Simulation summary

PuNi3-type NdIr$_3$ by DFT (r2SCAN) -> modulus of elasticity in shear 60 GPa, Young's modulus (Y) 165 GPa
cubic CeNiPb (F$\bar{4}$3m), (100) surface, spin-restricted by DFT (r2SCAN) -> workfunction 3.70 eV
DyNbO4 (C2/c) by hybrid DFT (HSE06) (remark: 4f moments left out) -> magnetic moment per atom 0.00 μ_B/atom
Sc2Rh3Au3 (Pmmm) by r²SCAN+rVV10 -> crystallographic density D$_x$ 12.93 g/cm^3, energy relative to competing phases 0 meV atom⁻¹, crystal binding energy relative to isolated atoms 5.37 eV atom⁻¹, electronic density of states at the Fermi level N(E$_F$) 0.85 per eV per atom
rhombohedral MgAg$_3$In$_3$ (R3m) by DFT (r2SCAN) -> volume per atom 21.2 Å³/atom
Ba2BiTaO6 (C2/m) by r²SCAN+rVV10 -> crystallographic density D$_x$ 8.09 g/cm^3, energy relative to competing phases 6 meV atom⁻¹, crystal binding energy relative to isolated atoms 6.08 eV atom⁻¹
Ba4Cu2O7 (Cmmm), (110) surface by DFT (r2SCAN) -> surface energy per unit area 0.38 J m-2
orthorhombic LiV$_2$N$_3$ (Cmcm) by DFT (PBEsol) -> crystallographic density D$_x$ 4.24 g/cm^3, energy relative to competing phases 60 meV atom⁻¹, electronic density of states at the Fermi level N(E$_F$) 0.51 per eV per atom